Calculated properties

one N<sub>2</sub> molecule on suspended, defect-free monolayer InSe; transition-state theory on rev-vdW-DF2 on r2SCAN+rVV10 geometries (remark: not checked against measurements; bonds of the sheet break open; rough, by a factor of ten or more; no tunnelling); log10 of the permeation rate per pore in s⁻¹ from the gas at 1 bar and 25 °C: -50.0; log10 of the permeation rate per pore in s⁻¹ from the gas at 1 bar and 400 °C: -19.0